DFT results

DFT-PBEsol predicts that CdHg5Te6 (P1) has a unit-cell edge length a of 4.511 Å, a cell length b of 7.835 Å and a lattice parameter c of 11.09 Å. PBE+D3(BJ) predicts that neutral V_Se in Mo₂S₂SeTe (P3m1) (simulation box of 24 atoms) (remark: doubtful) has a net μ_spin per cell of 0.124 μ_B and a maximum atom-resolved spin moment of 0.039 μ_B. DFT (LDA) gives NaAgSc2TeSe3 (Pmmm) (remark: doubtful: the cell and its end members may not have kept one structure) an excess enthalpy over a mechanical mixture of P4/mmm NaAgSc₂Te₄ and P4/mmm NaAgSc₂Se₄ of 29.23 meV per atom. DFT-PBE gives a (110) slab of ZnCu₄ (I4/m) (slab thickness = 4.1 Å) a vacuum work function of 4.21 eV. DFT-PBE predicts that ordered Ge₁.₅Si₁.₅N₄ (P6̄) has an elastic tensor component C44 of 81.38 GPa. DFT-PBE predicts that the (11-20) surface of CdZnTe2 (P3m1) (6.8 Å film) has an EA of 3.59 eV. PET-OMAD-S (machine-learned potential) gives GaInS₃ (R3c) an elastic tensor component C44 of 15.27 GPa. PBE+D4 predicts that a (100) slab of theta-Al₂O₃ (slab thickness = 11.6 Å) has an ionization potential of 6.93 eV.